At the r2SCAN level, Ti3Re2Cd (P4/mmm) shows a formation energy of -0.35 eV per atom. According to r2SCAN, GaSi64 (P-43m) has a formation energy of 0.05 eV per atom. At the r2SCAN+rVV10 level, AuIn5Se8 (P-42m) shows a formation energy of -0.58 eV per atom. At the r2SCAN+rVV10 level, Co3O2F4 (P21/c) shows a formation energy of -1.89 eV per atom. According to r2SCAN, AgInW2O8 (P2/c) has a formation energy of -1.98 eV per atom. According to HSE06, NaGaGe2O6 pyroxene has a formation energy of -1.83 eV per atom. According to r2SCAN, Mg2AgGa3 (Cmcm) has a formation energy of -0.08 eV per atom. According to r2SCAN, AgZn2Al2 (R-3m) has a formation energy of 0.00 eV per atom.